Simulation summary

V4ZnC2As (P-6m2) was studied in PET-OMat-S (machine-learned potential), where its shear modulus (Hill average) equals 98.74 GPa, its Young's modulus (Hill average) equals 245.0 GPa, its elastic constant C11 equals 282.1 GPa, its elastic constant C12 equals 90.85 GPa, its elastic constant C13 equals 105.4 GPa and its elastic constant C33 equals 251.1 GPa.

Within DFT-LDA, CoNiAgCu (Pmm2) is found to have a lowest optical phonon at the zone centre (negative if imaginary) of 102.0 cm⁻¹.

Within GGA-PBEsol, Br2 Ca1 Cl1 Cs1 (Cmcm, orthorhombic) is found to have a bulk modulus of 21 GPa.

Within HSE06+D3, Cl1 Ge1 H3 (Cmc2₁, orthorhombic) (under 1 GPa) is found to have a calculated smallest direct gap of 6.185 eV.

Within r2SCAN meta-GGA, Cd2 Ir1 Sr2 (C2/m, monoclinic) is found to have a mean distance from the Cd site to its first shell of neighbours of 2.802 Å.

Within rev-vdW-DF2, Ag2 Br6 W1 (R3̄, rhombohedral) ((0001) biaxial strain, ε = +1.5%) is found to have an energy relative to the unstrained cell of 1.762 meV/atom and a mean in-plane stress, positive in tension of 0.762 GPa.

Within MGGAC, Ag1 Nb3 (P4/nmm, tetragonal) is found to have a density of states within about 0.2 eV of the Fermi level of 0.794 states/eV per atom.

Within optPBE-vdW, Br4 Cs1 Li2 Rb1 (Imm2, orthorhombic) is found to have an electron effective mass of 0.38 electron masses.

Xe (Fm-3m) was studied in rev-vdW-DF2, where its volume equals 59.9 Å³ per atom.

Within HSE06 hybrid DFT, Ba3La6Fe2Co (P-31m) is found to have a calculated band gap of 0.00 eV.

Cr1 S3 Si1 (R3̄, rhombohedral) was studied in r²SCAN+rVV10 (remark: not the ground state), where its volume equals 18.9 Å³ per atom.

Within PET-OMAD-S (machine-learned potential), Sc8HfP6 (R-3) (at 1.5 GPa) is found to have a bulk modulus of 55 GPa.